Calculated properties

With LDA, we obtain for interstitial Be in Ni3B in Pnma a net spin moment change of the simulation cell after inserting one beryllium atom of 0.00 μB.
Calculations on Beᵢ in V₅C₂ in C2/c, No. 15 with r2SCAN yield a net spin moment change of the simulation cell after inserting one beryllium atom of 0.00 μB.
Calculations on interstitial Be in Ti3Nb2B6 in Cmmm with r2SCAN yield a net spin moment change of the simulation cell after inserting one beryllium atom of 0.00 μB.
With r2SCAN, we obtain for Beᵢ in Nb₅Ge in Cmmm, No. 65 a net spin moment change of the simulation cell after inserting one beryllium atom of 0.00 μB.